DFT results

Ta2VC2 (R-3m), (11-20) surface, 9.2 Å film by PET-OMAD-S (machine-learned potential) => surface energy 3.50 J m⁻²
Nb2Co (I4/mcm), (101) surface, 3.8 Å film by HISS+SOC (remark: doubtful: it includes the strain energy of another functional's geometry) => surface energy 2.84 J m⁻²
tetragonal WB, (1 0 0) slab, 6.2 Å thick by DFT (r2SCAN) => surface energy 3.77 J m⁻²
Al2BP2As (P3m1), (11-20) slab, 5.5 Å thick by DFT (PBEsol) => surface energy 0.97 J m⁻²
In2PAs (Pca21), (1 0 0) slab, 7.3 Å thick by GAM (remark: doubtful: it includes the strain energy of another functional's geometry) => surface energy 0.05 J m⁻²
Sr5Se4Te (I4/m), (1 0 0) slab, 19.9 Å thick by DFT (PBEsol) => surface energy 0.54 J m⁻²
Sr4In2Ga (R-3m), (10-11) surface, 4.8 Å film by PET-MAD-S 1.6 (machine-learned potential) => surface energy 0.62 J m⁻²
Ga5PAs3Sb (R3m), (11-20) slab, 4.0 Å thick by HISS (remark: doubtful: it includes the strain energy of another functional's geometry) => surface energy 0.54 J m⁻²
Fr2WOCl5 (I4mm), (1 0 0) slab, 7.1 Å thick by r2SCAN+rVV10 => surface energy 0.19 J m⁻²
Zr3TiRh4 (P4/mmm), (110) surface, 11.0 Å film by DFT (r2SCAN) => surface energy 1.62 J m⁻²
Mg3BN3 (P4/mmm), (1 1 0) slab, 6.5 Å thick by DFT (PBEsol) => surface energy 0.80 J m⁻²
Y2CoMnO6 (P21/c), (010) surface, 11.1 Å film by hybrid DFT (HSE06) (remark: doubtful: it includes the strain energy of another functional's geometry) => surface energy 1.41 J m⁻²
Cs2UBr6 (Fm-3m), (111) surface, 19.1 Å film by DFT (PBEsol) => surface energy 0.04 J m⁻²
Fe3CoPt4 (P4/mmm), (1 1 0) slab, 3.8 Å thick by DFT (r2SCAN) => surface energy 2.22 J m⁻²
RbHg2InTe4 (I222), (0 1 0) slab, 8.8 Å thick by PET-MAD-S 1.6 (machine-learned potential) => surface energy 0.13 J m⁻²
In2AsSb (P4/nmm), (1 0 0) slab, 8.5 Å thick by hybrid DFT (HSE06) (remark: doubtful: it includes the strain energy of another functional's geometry) => surface energy 0.34 J m⁻²
V4CrMn (P4/mmm), (1 1 0) slab, 8.1 Å thick by DFT (r2SCAN) => surface energy 3.07 J m⁻²
Hf4Fe (I4/m), (1 0 0) slab, 11.5 Å thick by DFT-LDA (remark: doubtful: it includes the strain energy of another functional's geometry) => surface energy 2.04 J m⁻²
TaPd3 (Pmmn), (0 0 1) slab, 9.7 Å thick by DFT (r2SCAN) => surface energy 1.84 J m⁻²
MgAu8Ga2 (C2/m), (1 1 0) slab, 7.7 Å thick by hybrid DFT (HSE06) (remark: doubtful: it includes the strain energy of another functional's geometry) => surface energy 0.93 J m⁻²
InGaN2 (Pmc21), (1 0 0) slab, 8.3 Å thick by DFT-LDA (remark: doubtful: it includes the strain energy of another functional's geometry) => surface energy 1.76 J m⁻²
ZrNiAuAl (P-3m1), (10-10) surface, 14.7 Å film by hybrid DFT (HSE06) (remark: doubtful: it includes the strain energy of another functional's geometry) => surface energy 2.16 J m⁻²
AgAuPdSn (P3m1), (11-20) surface, 4.6 Å film by DFT (PBEsol) => surface energy 0.92 J m⁻²
YTi2Co2 (I4/mmm), (100) surface, 8.2 Å film by HISS (remark: doubtful: it includes the strain energy of another functional's geometry) => surface energy 1.83 J m⁻²